At the DFT-HSE06 level, tetragonal barium lanthanum copper oxide (BaLaCu2O5) (P4/mmm) shows a calculated least direct gap of 1.57 eV.

According to DFT-r2SCAN, cubic V-Cr compound VCr (Pm-3m) has a nearest neighbours (V–Cr) of 2.55 Å.

At the DFT-r2SCAN level, rhombohedral BaCm(CO3)2F (R-3m) shows a mean Bader basin volume (Ba) of 23.5 Å³, a mean Bader basin volume (Cm) of 16.0 Å³, a mean Bader basin volume (C) of 3.0 Å³, a mean Bader basin volume (O) of 13.1 Å³ and a mean Bader basin volume (F) of 14.8 Å³.

According to DFT-r2SCAN, tetragonal Gd2Cu2O2SeS (P4mm) has a bulk over shear modulus of 2.22, a longitudinal sound speed of 4.44 km/s, a transverse sound speed of 2.36 km/s, a mean sound speed of 2.63 km/s, a Debye temperature of 310 K and a minimum lattice thermal conductivity of 0.80 W/(m K).

According to DFT-r2SCAN, monoclinic Ba-Sr-Ag compound Ba4SrAg (C2/c) has a mean Bader charge (Ba) of 0.54 e, a mean Bader charge (Sr) of -0.72 e and a mean Bader charge (Ag) of -1.46 e.

At the DFT-r2SCAN level, rhombohedral thallium uranium neptunium oxide (Tl2U3NpO12) (R-3m) shows a net magnetic moment of 0.17 μB per atom.

According to DFT-r2SCAN, orthorhombic barium magnesium gallium silicide (BaMgGa2Si) (Imm2) has a unscreened plasma energy of free electrons of 2.73 eV, a least unscreened plasma energy over polarisations of 2.21 eV, a lowest plasmon of 12.08 eV, a sunlight absorbed by an opaque piece of 46 %, a daylight through a 10 nm film of 20 % and a width of hyperbolic range of 0.00 eV.

At the r²SCAN+U level, YMn3(BO3)4 (R3) shows an electron density of states mass of 1.5 m_e, an effective density of conduction states at 300 K of 4.6e+19 per cm³, a distance to the next conduction band of its spin of 0.09 eV, a distance to the conduction bottom of the other spin of 2.39 eV, a hole mass of 6.9 m_e and a hole density of states mass of 6.4 m_e.